compound; symmetry; case; functional; remark; surface energy [J/m2]
cubic antiperovskite Ba3SnO(1 0 0) surface; -; -; r2SCAN+rVV10; -; 0.77
Lu2Ir2Al; Immm; (001) surface; DFT (r2SCAN); -; 1.39
FeSi31; I-43m; (211) surface, another cut, no spin; DFT (r2SCAN); may be polar; 1.43
Sc2Au(0 1 0) surface; Pnma; -; DFT (LDA); -; 1.60
ScAuSi(0001) surface; P-6m2; -; DFT (r2SCAN); -; 1.40
ThMg2Sn2(1 0 2) surface; P4/mmm; -; DFT (r2SCAN); -; 0.70
D022 TaNi3(0 0 1) surface; I4/mmm; nonmagnetic calculation; r2SCAN+rVV10; -; 3.13
ZrCu2Zn(1 0 0) surface; Fm-3m; -; r2SCAN+rVV10; -; 2.28
RuB2(1 0 0) surface; Pmmn; -; r2SCAN+rVV10; -; 2.97
LaMg2Ge2; P4/mmm; (001) surface; DFT (r2SCAN); -; 1.06
YMg2Ga2; P4/mmm; (101) surface; DFT (r2SCAN); -; 1.11
Heusler Cu2HfAl(2 1 1) surface; Fm-3m; -; r2SCAN+rVV10; -; 2.22
Ba2AuO2I(0001) surface; R-3m; -; r2SCAN+rVV10; -; 0.52
La2SnTe(0 0 1) surface; P4/mmm; -; r2SCAN+rVV10; -; 0.71
Ba2CuO2Br; R-3m; (10-14) surface; r2SCAN+rVV10; -; 0.49
Ca2Ir2Cd(0 0 1) surface; Immm; -; DFT (r2SCAN); -; 0.93
Heusler Cu2ZrAl(1 0 0) surface; -; -; r2SCAN+rVV10; -; 2.23
Zn3Al(1 1 0) surface; I4/mmm; -; r2SCAN+rVV10; -; 0.93
La2SbTe(2 1 0) surface; P4/mmm; -; r2SCAN+rVV10; -; 0.86
NbSi31; I-43m; (411) surface; DFT (r2SCAN); -; 1.36
Zr2Ir2Cd(1 1 2) surface; Immm; -; DFT (r2SCAN); -; 1.48
TiSi31(1 1 1) surface; I-43m; -; DFT (r2SCAN); may be polar; 1.56